Calculated properties

ωB97M-V without VV10//ωB97X-D3(BJ) run on gaseous InMe2(SMe), name: (methanethiolato)dimethylindium finished: net dipole moment = 2.14 D
scalar-relativistic r2SCAN run on two-atom system of uncharged Ti and Bi in free space, lowest electronic state found, positive if the Bi end is positive finished: μ(R = 0.7 Å) = -2.65 D, μ(R = 0.8 Å) = -2.03 D, μ(R = 0.9 Å) = -3.18 D, μ(R = 1 Å) = -4.18 D, μ(R = 1.1 Å) = -4.91 D, μ(R = 1.2 Å) = -1.93 D
rev-vdW-DF2 run on gaseous AlC9H23N2, the monomer of Al2(tBu)4(CH5N2)2 (CH5N2 has SMILES C[N-]N), from the crystal with space group P21/c, 2 formula units per primitive cell, an ordered model of a disordered crystal finished: permanent electric dipole moment (μ) = 2.65 D
scalar-relativistic r2SCAN run on two-atom system of uncharged Sc and Br in free space, lowest electronic state found, positive if the Br end is positive finished: μ(R = 0.25 Å) = 2.80 D, μ(R = 0.3 Å) = 1.76 D, μ(R = 0.35 Å) = 0.97 D, μ(R = 0.4 Å) = 0.12 D, μ(R = 0.45 Å) = -3.11 D, μ(R = 0.5 Å) = -3.15 D
PBE0-D3(BJ) run on gaseous SbCl2(NMe2) finished: magnitude of the dipole moment = 3.30 D, orbital energy of the HOMO = -6.98 eV, calculated HOMO/LUMO gap, ΔE_H-L = 5.47 eV, zero-point vibrational correction = 221.0 kJ/mol, standard-state entropy at 298 K = 410 J/(mol K), harmonic wavenumber of the strongest infrared band = 981 cm^-1
ωB97X-D3(BJ) run on gaseous RuH(SiHCl2)(dmbd)(CO)2, dmbd: 2,3-dimethylbutadiene finished: net dipole moment = 5.52 D
PBE0-D3(BJ) run on gaseous TiH(NEt2)3 finished: magnitude of the dipole moment = 2.05 D, orbital energy of the HOMO = -6.22 eV, calculated HOMO/LUMO gap, ΔE_H-L = 5.79 eV, zero-point vibrational correction = 1108.0 kJ/mol, standard-state entropy at 298 K = 666 J/(mol K), harmonic wavenumber of the strongest infrared band = 1621 cm^-1
scalar-relativistic r2SCAN run on two-atom system of uncharged Fe and Y in free space, lowest electronic state found, positive if the Y end is positive finished: μ(R = 1.2 Å) = 3.06 D, μ(R = 1.3 Å) = 3.18 D, μ(R = 1.4 Å) = 3.14 D, μ(R = 1.5 Å) = 3.03 D, μ(R = 1.6 Å) = 2.96 D, μ(R = 1.8 Å) = 1.97 D
ωB97X-D3(BJ) run on gaseous Al(OSiH2OSiH2OSiH2OCH(CH3)2)(CH3)2 finished: net dipole moment = 4.08 D
ωB97X-D3(BJ) run on gaseous Al(C2H5)2F finished: net dipole moment = 1.93 D
scalar-relativistic r2SCAN run on an isolated pair of neutral Al and Cl atoms, lowest electronic state found, positive if the Cl end is positive finished: μ(R = 0.4 Å) = -0.35 D, μ(R = 0.45 Å) = -0.31 D, μ(R = 0.5 Å) = -0.50 D, μ(R = 0.6 Å) = -0.48 D, μ(R = 0.7 Å) = 2.01 D, μ(R = 0.8 Å) = 2.47 D
ωB97M-V without VV10//ωB97X-D3(BJ) run on gaseous ScMe2(OH), name: hydroxodimethylscandium finished: net dipole moment = 1.56 D
ωB97M-V without VV10//ωB97X-D3(BJ) run on gaseous NiBr, name: nickel monobromide finished: net dipole moment = 4.94 D
scalar-relativistic r2SCAN run on two-atom system of uncharged Tc and Tl in free space, lowest electronic state found, positive if the Tl end is positive finished: μ(R = 0.9 Å) = -5.29 D, μ(R = 1 Å) = -5.84 D, μ(R = 1.1 Å) = -1.12 D, μ(R = 1.2 Å) = -6.57 D, μ(R = 1.3 Å) = -5.71 D, μ(R = 1.4 Å) = -4.63 D
PBE0-D3(BJ) run on gaseous BMeCl2 finished: magnitude of the dipole moment = 1.44 D, orbital energy of the HOMO = -8.96 eV, calculated HOMO/LUMO gap, ΔE_H-L = 7.67 eV, zero-point vibrational correction = 112.8 kJ/mol, standard-state entropy at 298 K = 309 J/(mol K), harmonic wavenumber of the strongest infrared band = 1038 cm^-1
scalar-relativistic r2SCAN run on two-atom system of uncharged P and Tl in free space, lowest electronic state found, positive if the Tl end is positive finished: μ(R = 0.6 Å) = 1.85 D, μ(R = 0.7 Å) = -2.04 D, μ(R = 0.8 Å) = -1.25 D, μ(R = 0.9 Å) = 0.09 D, μ(R = 1 Å) = 0.63 D, μ(R = 1.1 Å) = 0.92 D
PBE0-D3(BJ) run on gaseous BeF2 finished: magnitude of the dipole moment = 0.00 D, orbital energy of the HOMO = -11.78 eV, calculated HOMO/LUMO gap, ΔE_H-L = 11.01 eV, zero-point vibrational correction = 17.6 kJ/mol, standard-state entropy at 298 K = 228 J/(mol K), harmonic wavenumber of the strongest infrared band = 1568 cm^-1
ωB97M-V without VV10//ωB97X-D3(BJ) run on gaseous SiMe3(tBu), name: (tert-butyl)trimethylsilane finished: net dipole moment = 0.10 D
ωB97M-V without VV10//ωB97X-D3(BJ) run on gaseous RuF(NH2), name: amidofluororuthenium finished: net dipole moment = 3.13 D
ωB97X-D3(BJ) run on gaseous MoO2(SiHCl2)F (remark: a species has a lower, rearranged form) finished: net dipole moment = 0.84 D
PBE0-D3(BJ) run on gaseous GeCl3(OH) finished: magnitude of the dipole moment = 1.37 D, orbital energy of the HOMO = -9.52 eV, calculated HOMO/LUMO gap, ΔE_H-L = 7.53 eV, zero-point vibrational correction = 47.1 kJ/mol, standard-state entropy at 298 K = 371 J/(mol K), harmonic wavenumber of the strongest infrared band = 3881 cm^-1
ωB97M-V without VV10//ωB97X-D3(BJ) run on gaseous PtF4, name: platinum tetrafluoride finished: net dipole moment = 0.00 D
scalar-relativistic r2SCAN run on two-atom system of uncharged Co and Cd in free space, lowest electronic state found, positive if the Cd end is positive finished: μ(R = 1.3 Å) = -1.00 D, μ(R = 1.4 Å) = -1.38 D, μ(R = 1.5 Å) = -0.33 D, μ(R = 1.6 Å) = -0.05 D, μ(R = 1.8 Å) = 0.07 D, μ(R = 2 Å) = 0.11 D
scalar-relativistic r2SCAN run on an isolated pair of neutral Ir and Bi atoms, lowest electronic state found, positive if the Bi end is positive finished: μ(R = 1.6 Å) = 0.57 D, μ(R = 1.8 Å) = 0.78 D, μ(R = 2 Å) = 1.13 D, μ(R = 2.2 Å) = 1.42 D, μ(R = 2.4 Å) = 0.55 D
scalar-relativistic r2SCAN run on two-atom system of uncharged As and Ir in free space, lowest electronic state found, positive if the Ir end is positive finished: μ(R = 1.4 Å) = -0.93 D, μ(R = 1.5 Å) = -0.67 D, μ(R = 1.6 Å) = -0.52 D, μ(R = 1.8 Å) = -0.40 D, μ(R = 2 Å) = -0.34 D
PBE0-D3(BJ) run on gaseous ZrCl3(hmds), hmds: bis(trimethylsilyl)amido finished: magnitude of the dipole moment = 4.02 D, orbital energy of the HOMO = -7.73 eV, calculated HOMO/LUMO gap, ΔE_H-L = 5.79 eV, zero-point vibrational correction = 611.8 kJ/mol, standard-state entropy at 298 K = 658 J/(mol K), harmonic wavenumber of the strongest infrared band = 897 cm^-1
ωB97M-V without VV10//ωB97X-D3(BJ) run on gaseous ZnCl(dmae), name: chloro(2-dimethylaminoethoxo)zinc finished: net dipole moment = 5.60 D
ωB97M-V without VV10//ωB97X-D3(BJ) run on gaseous Bi(NH2)2, name: diamidobismuth finished: net dipole moment = 1.49 D
ωB97X-D3(BJ) run on gaseous Al(OSiH2OSiH2OCH(CH3)2)(CH3)2 finished: net dipole moment = 4.72 D
scalar-relativistic r2SCAN run on two-atom system of uncharged Ru and Hg in free space, lowest electronic state found, positive if the Hg end is positive finished: μ(R = 0.9 Å) = -0.98 D, μ(R = 1 Å) = -1.19 D, μ(R = 1.1 Å) = -1.87 D, μ(R = 1.2 Å) = -2.11 D, μ(R = 1.3 Å) = -1.29 D, μ(R = 1.4 Å) = -0.70 D
ωB97X-D3(BJ) run on gaseous RuH(dmbd)(CH3)(CO)2, dmbd: 2,3-dimethylbutadiene (remark: a species has a lower, rearranged form) finished: net dipole moment = 2.88 D
ωB97M-V without VV10//ωB97X-D3(BJ) run on gaseous LiBr, name: lithium bromide finished: net dipole moment = 7.16 D